First-principles data

1. Hf$_4$GaSnN$_2$ (P$\bar{6}$m2), (11$\bar{2}$0) facet, film 4.8 angstroms in thickness: HSE06 hybrid DFT electronic DOS in a window of about ±0.2 eV centered on the Fermi energy 0.390 states/eV per atom
2. CaYSeS (R3m): DFT-LDA electronic DOS in a window of about ±0.2 eV centered on the Fermi energy 0.360 states/eV per atom, Fermi velocity averaged over the Fermi surface 6.124 10⁵ m/s
3. WRu$_5$ (P$\bar{6}$2m): TM electronic DOS in a window of about ±0.2 eV centered on the Fermi energy 0.770 states/eV per atom
4. NbMo$_4$ (I4/m), (100) facet, film 10.6 angstroms in thickness: HSE06 hybrid DFT electronic DOS in a window of about ±0.2 eV centered on the Fermi energy 0.702 states/eV per atom
5. MnFe$_3$Co$_2$ (Cmmm), (010) facet, film 17.9 angstroms in thickness: DFT-LDA electronic DOS in a window of about ±0.2 eV centered on the Fermi energy 1.109 states/eV per atom, spin polarization around the Fermi energy 22.87 %, maximum spin magnetic moment on a single atom 2.615 Bohr magnetons
6. tetragonal HoCu2Si2 (I4/mmm): HSE06 hybrid DFT electronic DOS in a window of about ±0.2 eV centered on the Fermi energy 0.178 states/eV per atom, spin polarization around the Fermi energy 2.69 %, maximum spin magnetic moment on a single atom 4.035 Bohr magnetons [measured: ordered moment = 6.5 μB (for Ho, neutron diffraction)]
7. Pd$_6$ZnIn$_5$ (C2/m), (010) facet, film 20.5 angstroms in thickness: HISS electronic DOS in a window of about ±0.2 eV centered on the Fermi energy 0.287 states/eV per atom
8. CrAl, slab cut parallel to the (110) plane, thickness of about 11 Å, with substitution of the outermost Al by Ga: r2SCAN meta-GGA (remark: doubtful) electronic DOS in a window of about ±0.2 eV centered on the Fermi energy 0.543 states/eV per atom, spin polarization around the Fermi energy 7.91 %, maximum spin magnetic moment on a single atom 3.392 Bohr magnetons